First-principles data

| formula | case | method | remark | result |
|---|---|---|---|---|
| an O vacancy near the interface of amorphous HfO2 on amorphous InGaZn4O7 | 2.9 Å into the amorphous InGaZn4O7 from interface 2, total charge 0, reaction: the O vacancy + H2 → 2 H on its cations | HSE06 | one path at one site in one model; not checked against measurements | energy of the transition state with respect to the neutral site plus free H2 1.18 eV; FS energy referenced to the separated reactants, neutral site and gas-phase H2 -0.35 eV |
| regular Si-O bond near the interface of monoclinic HfO2(001) on amorphous SiO2 | 0.6 Å into the amorphous SiO2 from interface 1, total charge 0, reaction: Si-O + H2 → Si-H + H-O | HSE06 | one path at one site in one model; the bonds that change differ from those named; may include a change elsewhere in the stack; more than one step, with one saddle converged; not checked against measurements | energy of the transition state with respect to the neutral site plus free H2 2.31 eV |
| a-Al2O3/a-InGaZnO4 interface with a nearby oxygen vacancy | 2.4 Å into the amorphous InGaZnO4 from interface 1, total charge 0, reaction: the O vacancy + H2 → 2 H on its cations | RPBE | one path at one site in one model; the H2 is bound to the site; may include a change elsewhere in the stack; not checked against measurements | energy of the transition state with respect to the neutral site plus free H2 1.58 eV; FS energy referenced to the separated reactants, neutral site and gas-phase H2 0.19 eV |
| a regular Al-O bond near the interface of amorphous Al2O3 on amorphous InGaZn4O7 | 0.9 Å into the amorphous Al2O3 from interface 1, total charge 0, reaction: Al-O + H2 → Al-H + H-O | HSE06 | one path at one site in one model; not checked against measurements | energy of the transition state with respect to the neutral site plus free H2 2.03 eV; FS energy referenced to the separated reactants, neutral site and gas-phase H2 1.57 eV |
| regular Hf-O bond near the a-HfO2/a-In2O3 interface | 1.5 Å into the amorphous HfO2 from interface 2, total charge 0, reaction: among the atoms of Hf-O + H2, a step that breaks In-O, In-O, In-O, In-O, In-O, O-Hf and H-H and forms In-O, In-O, In-O, In-O, In-O, In-O, In-O, O-H and O-H | RPBE | one path at one site in one model; a more direct path may be much lower; an end point may not be fully relaxed; may include a change elsewhere in the stack; more than one step, with one saddle converged; not checked against measurements | energy of the transition state with respect to the neutral site plus free H2 1.83 eV |
| a-HfO2/a-In3GaZn2O8 interface with a nearby oxygen vacancy | 0.5 Å into the amorphous In3GaZn2O8 from interface 2, total charge 0, reaction: the O vacancy + H2 → 2 H on its cations | HSE06 | one path at one site in one model; may include a change elsewhere in the stack; not checked against measurements | energy of the transition state with respect to the neutral site plus free H2 1.90 eV; FS energy referenced to the separated reactants, neutral site and gas-phase H2 0.72 eV |
| regular Si-O bond near the interface of HfO2/SiO2 on Si(001) | 1.7 Å into the amorphous SiO2 from interface 1, the upper (001) face of Si against SiO2, total charge 0, reaction: among the atoms of Si-O + H2, a step that breaks Hf-H and H-H and forms O-H and Si-H | HISS | one path at one site in one model; a more direct path may be much lower; not checked against measurements | energy of the transition state with respect to the neutral site plus free H2 2.86 eV |
| a regular Zn-O bond near the interface of amorphous HfO2 on amorphous InGaZnO4 | 0.4 Å into the amorphous HfO2 from interface 1, total charge 0, reaction: Zn-O + H2 → Zn-H + H-O | r2SCAN+rVV10 | one path at one site in one model; not checked against measurements | energy of the transition state with respect to the neutral site plus free H2 2.09 eV |
| regular Si-Si bond near the interface of SiO2 on relaxed Si0.25Ge0.75(001) | 0.7 Å into the Si0.25Ge0.75 from interface 2, total charge 0, reaction: Si-Si + H2 → Si-H + H-Si | r2SCAN+rVV10 | one path at one site in one model; a route with other bond changes is lower; not checked against measurements | energy of the transition state with respect to the neutral site plus free H2 2.87 eV |
| a-Al2O3/a-InGa3Zn2O8 interface with a nearby oxygen vacancy | 0.8 Å into the amorphous InGa3Zn2O8 from interface 2, total charge 0, reaction: the O vacancy + H2 → 2 H on its cations | HSE06 | one path at one site in one model; not checked against measurements | energy of the transition state with respect to the neutral site plus free H2 1.01 eV; FS energy referenced to the separated reactants, neutral site and gas-phase H2 -0.43 eV |
| regular Si-N bond near the interface of nitrided SiO2 on Si(001) | 1.5 Å into the amorphous SiO2 from interface 1, total charge 0, reaction: Si-N + H2 → Si-H + H-N | r²SCAN | one path at one site in one model; may include a change elsewhere in the stack; not checked against measurements | energy of the transition state with respect to the neutral site plus free H2 2.33 eV; FS energy referenced to the separated reactants, neutral site and gas-phase H2 0.54 eV |
| a-Al2O3/a-In3GaZn2O8 interface with a nearby oxygen vacancy | 2.6 Å into the amorphous In3GaZn2O8 from interface 1, total charge 0, reaction: the O vacancy + H2 → 2 H on its cations | r²SCAN | one path at one site in one model; not checked against measurements | energy of the transition state with respect to the neutral site plus free H2 1.39 eV; FS energy referenced to the separated reactants, neutral site and gas-phase H2 0.49 eV |